First-principles data

- Cs2CdTiO4 (I-4): DFT (r2SCAN) electron effective mass 0.60 m_e
- Al<sub>4</sub>GaN<sub>5</sub> (I-4m2, tetragonal): hybrid DFT (HSE06) calculated smallest direct gap 4.647 eV
- In<sub>6</sub>GaP<sub>7</sub> (R3, rhombohedral): DFT (r2SCAN) electron effective mass 0.08 m_e
- RhPd<sub>4</sub>Zn<sub>5</sub> (P4/mmm, tetragonal): hybrid DFT (HSE06) (remark: doubtful: it includes the strain energy of another functional's geometry) formation energy -0.70 eV/atom